First-principles data

Y3ScIn4O12 in Pm / MACE-MPA-0 (machine-learned potential) / ΔEf -2.64 eV per atom